Simulation summary

When the V_Au defect in Ba4AgAuO6 [Cmcm] is calculated with r2SCAN with HSE06 band edges, the no-phonon line energy for electron trapping by the defect in charge state -1 is 1.56 eV, the lattice relaxation energy for electron capture by the -1 charge state is 0.39 eV, the average phonon energy ⟨ħω⟩ for electron trapping at a defect of charge -1 is 41 meV, the lower bound to the Huang-Rhys S factor for electron capture at a centre in charge state -1 is 9.6, the configuration-coordinate crossing-point barrier for electron capture by the -1 charge state is 0.87 eV and the free-to-bound emission peak (radiative electron capture, initial q = -1) is 1.16 eV. We ran r2SCAN with HSE06 band edges on the O_P defect in BaAu2P4 [Fddd] and found that its no-phonon line energy for electron trapping by the defect in charge state 0 is 0.38 eV, its lattice relaxation energy for electron capture by the 0 charge state is 0.58 eV, its average phonon energy ⟨ħω⟩ for electron trapping at a defect of charge 0 is 7 meV, its lower bound to the Huang-Rhys S factor for electron capture at a centre in charge state 0 is 88.2 and its configuration-coordinate crossing-point barrier for electron capture by the 0 charge state is 0.02 eV. We ran r2SCAN with HSE06 band edges on the C_Bi defect in half-Heusler ZrCoBi and found that its no-phonon line energy for electron trapping by the defect in charge state 0 is 0.70 eV, its lattice relaxation energy for electron capture by the 0 charge state is 0.23 eV, its average phonon energy ⟨ħω⟩ for electron trapping at a defect of charge 0 is 23 meV, its configuration-coordinate crossing-point barrier for electron capture by the 0 charge state is 0.23 eV, its free-to-bound emission peak (radiative electron capture, initial q = 0) is 0.47 eV and its photoluminescence linewidth at 300 K for recombination of a conduction-band electron with the defect in charge state 0 is 0.27 eV. When the Li_Zn defect in Ca5ZnO6 [C2/m] is calculated with r2SCAN with HSE06 band edges (remark: further charges may be stable), the no-phonon line energy for electron trapping by the defect in charge state 0 is 4.30 eV, the lattice relaxation energy for electron capture by the 0 charge state is 0.97 eV, the average phonon energy ⟨ħω⟩ for electron trapping at a defect of charge 0 is 54 meV, the lower bound to the Huang-Rhys S factor for electron capture at a centre in charge state 0 is 18.1, the configuration-coordinate crossing-point barrier for electron capture by the 0 charge state is 2.84 eV and the free-to-bound emission peak (radiative electron capture, initial q = 0) is 3.33 eV. We ran r2SCAN with HSE06 band edges on the O_i defect in W2O3(PO4)2 [Pnma] and found that its ZPL energy for hole capture by the 0 charge state is 2.12 eV and its lattice relaxation energy for hole capture by the 0 charge state is 1.50 eV. We ran r2SCAN with HSE06 band edges on the V_O defect in AlTaO4 (aluminum tantalate) [I41md] (site multiplicity 8, Wyckoff letter b, coordinates 0, 0.2, 0.25) (remark: further charges may be stable) and found that its ZPL energy for hole capture by the +1 charge state is 3.36 eV, its lattice relaxation energy for hole capture by the +1 charge state is 1.21 eV, its average vibrational quantum for hole capture by a center of charge +1 is 66 meV, its Huang–Rhys factor S (lower bound, hole capture, q = +1) is 18.4, its classical NMP hole-capture barrier (initial charge state +1) is 0.95 eV and its emission peak energy for radiative hole capture in charge state +1 is 2.15 eV. We ran r2SCAN+rVV10 with HSE06 band edges on interstitial Te in Mg2HgTe3 [Cc] (remark: further charges may be stable) and found that its no-phonon line energy for electron trapping by the defect in charge state +2 is 1.66 eV, its lattice relaxation energy for electron capture by the +2 charge state is 0.66 eV, its free-to-bound emission peak (radiative electron capture, initial q = +2) is 1.00 eV and its photoluminescence linewidth at 300 K for recombination of a conduction-band electron with the defect in charge state +2 is 0.44 eV. When the V_Ca defect in double perovskite Ba2CaTeO6 is calculated with r2SCAN with HSE06 band edges, the no-phonon line energy for electron trapping by the defect in charge state -1 is 4.05 eV, the lattice relaxation energy for electron capture by the -1 charge state is 1.34 eV, the average phonon energy ⟨ħω⟩ for electron trapping at a defect of charge -1 is 52 meV, the lower bound to the Huang-Rhys S factor for electron capture at a centre in charge state -1 is 25.7, the configuration-coordinate crossing-point barrier for electron capture by the -1 charge state is 1.37 eV and the free-to-bound emission peak (radiative electron capture, initial q = -1) is 2.71 eV. We ran r2SCAN+rVV10 with HSE06 band edges on the S_Hg defect in HgCdS2 [Pna21] and found that its no-phonon line energy for electron trapping by the defect in charge state +1 is 0.76 eV, its lattice relaxation energy for electron capture by the +1 charge state is 0.58 eV, its average phonon energy ⟨ħω⟩ for electron trapping at a defect of charge +1 is 20 meV, its lower bound to the Huang-Rhys S factor for electron capture at a centre in charge state +1 is 29.2 and its configuration-coordinate crossing-point barrier for electron capture by the +1 charge state is 0.01 eV. We ran r2SCAN with HSE06 band edges on the Zn_i defect in BaZnP2O7 (barium zinc pyrophosphate) [P-1] (remark: further charges may be stable) and found that its ZPL energy for hole capture by the 0 charge state is 3.77 eV, its lattice relaxation energy for hole capture by the 0 charge state is 1.35 eV, its average vibrational quantum for hole capture by a center of charge 0 is 60 meV, its Huang–Rhys factor S (lower bound, hole capture, q = 0) is 22.7, its classical NMP hole-capture barrier (initial charge state 0) is 1.09 eV and its emission peak energy for radiative hole capture in charge state 0 is 2.42 eV. We ran r2SCAN with HSE06 band edges on the Br_S defect in RbBS3 [P21/c] (Wyckoff position 4e at (0.06, 0.7, 0.87)) (remark: further charges may be stable) and found that its no-phonon line energy for electron trapping by the defect in charge state +1 is 1.98 eV, its lattice relaxation energy for electron capture by the +1 charge state is 1.34 eV, its average phonon energy ⟨ħω⟩ for electron trapping at a defect of charge +1 is 25 meV, its lower bound to the Huang-Rhys S factor for electron capture at a centre in charge state +1 is 53.9, its configuration-coordinate crossing-point barrier for electron capture by the +1 charge state is 0.08 eV and its free-to-bound emission peak (radiative electron capture, initial q = +1) is 0.64 eV. We ran r2SCAN with HSE06 band edges on the O_i defect in mullite-type Bi2Al4O9 (remark: further charges may be stable) and found that its no-phonon line energy for electron trapping by the defect in charge state -1 is 2.25 eV, its lattice relaxation energy for electron capture by the -1 charge state is 1.12 eV, its average phonon energy ⟨ħω⟩ for electron trapping at a defect of charge -1 is 70 meV, its lower bound to the Huang-Rhys S factor for electron capture at a centre in charge state -1 is 16.0, its configuration-coordinate crossing-point barrier for electron capture by the -1 charge state is 0.28 eV and its free-to-bound emission peak (radiative electron capture, initial q = -1) is 1.13 eV.